Task: estimate the LDA result for a neutral Bi vacancy (site 1 of 2) in Y5SbBi4 [Immm] (30-atom cell, from the pure elements) (remark: doubtful: it includes the strain energy of another functional's geometry).
Answer: formation energy 3.4 eV

Task: estimate the HISS result for a thin film exposing the (001) face of Rh₃Ni₄ (about 12 Å thick ({100} on the underlying cubic axes)).
Answer: calculated bandgap 0.0 eV

Q: What does r²SCAN+D3(BJ) give for the Cuᵢ⁰ defect in Cd₅ZnSeTe₅ [Cm] (36-atom cell)?
A: The calculated max. energy gap near E_F is 0.812 eV and the calculated occupied-unoccupied gap is 0.000 eV.

Task: estimate the HSE06 result for MgCd₃SSe₃ [Cm].
Answer: shortest interatomic distance 2.476 Å

Q: What does vdW-DF-C09 give for the V_In⁰ defect (4-fold site) in hexagonal ZIS [P6₃mc] (42-atom cell, from the pure elements) (remark: doubtful: it includes the strain energy of another functional's geometry)?
A: The formation energy is 3.8 eV.

Q: What does PBEsol give for the (010) Ga₂PSb surface [Cm] (4.1 Å film)?
A: The surface energy σ is 0.5 J m-2.

Q: What does SOGGA give for NaLiTa2Te4 [C2/m]?
A: The calculated bandgap is 0.4 eV.

Q: What does r²SCAN give for Sn substituting for Ge in MnIrCoGe [F-43m] (12.5% Sn) (remark: doubtful)?
A: The spin polarization near E_F is 79.38 %.

Task: estimate the r²SCAN result for Sc3Se2 [Pnma].
Answer: lattice parameter along the a axis 10.46 Å, lattice constant b 3.696 Å and length of lattice vector c 10.33 Å

Task: estimate the r²SCAN+SOC result for the (100) surface of Ti5Ge [Cmmm] (3.9 Å film) (remark: doubtful: it includes the strain energy of another functional's geometry).
Answer: surface energy σ 1.8 J m-2

Q: What does PBEsol give for the (112̄0) BaIr surface [R3̄m] (6.5 Å film)?
A: The electron work function is 2.4 eV.

Task: estimate the mTASK result for Sr₅O₄ [I4/m].
Answer: hole conductivity effective mass (directional harmonic mean) 0.723 mₑ